Calculated properties

When the (101) face of Mg3Ba4 (I4/mmm, #139) (12.5-Å-thick slab) is calculated with DFT (r2SCAN) (remark: doubtful: it includes the strain energy of another functional's geometry), the γ_surf is 0.53 J m⁻².
When NbInO4 (C2/m, #12) is calculated with hybrid DFT (HSE06), the calculated largest spacing between adjacent energy levels near the Fermi level is 5.056 eV and the calculated energy gap between occupied and unoccupied states is 5.056 eV.
We ran DFT (r2SCAN) on In substituting for Cd (site 5 of 5) in Cd5ZnSe5Te (Pmm2) (1 in 10) and found that its unit-cell parameter a is 4.339 Å, its b is 4.359 Å, its c-axis lattice parameter is 18.52 Å and its per-atom volume change ΔV/V_0 is 1.462 %.
When Mo3N2 (R-3m, #166) is calculated with hybrid DFT (HSE06) (remark: doubtful: it includes the strain energy of another functional's geometry), the heat of formation is -0.32 eV per atom.
We ran PET-MAD-S 1.6 (machine-learned potential) on orthorhombic InS (Pnnm, #58) and found that its G_H is 20.43 GPa, its Young's modulus E in the Hill approximation is 50.19 GPa, its Poisson's ratio ν_H in the Hill approximation is 0.229, its polycrystalline P-wave velocity is 3.433 km s⁻¹, its aggregate shear-wave velocity V_S is 2.036 km s⁻¹ and its θ_D from the mean sound velocity is 230.4 K.
We ran optPBE-vdW on Cu_Fe in FeScSi (P4/nmm, #129) (1/8 substitution) (remark: doubtful: it includes the strain energy of another functional's geometry) and found that its ΔE_sub is 0.51 eV.
We ran DFT (PBEsol) on Hg2TeO4 (P2/c, #13) (remark: doubtful) and found that its harmonic average of the effective mass of holes over crystal directions is 0.688 mₑ.
When the (110) face of NiCo3Mn4 (P4/mmm, #123) (10.0-Å-thick slab) is calculated with DFT (PBEsol), the work function φ is 4.79 eV.
We ran r2SCAN+D3(BJ)+SOC on neutral V_Nb in Nb2TaSi2 (P4/mbm, #127) (pure-element reservoirs, 30-atom supercell) and found that its defect formation energy is 2.85 eV.
We ran SCAN on TiAgYS4 (Imma, #74) and found that its heat of formation is -1.53 eV per atom.
We ran DFT (LDA) on Ca_Cu in Al3Cu2 (P-3m1, #164) (1/12 substitution) (remark: doubtful: it includes the strain energy of another functional's geometry) and found that its ΔE_sub is 1.41 eV.
When the (001) surface of Sc2InN (Cmcm) (4.5 Å film) is calculated with hybrid DFT (HSE06), the calculated E_gap is 0.00 eV.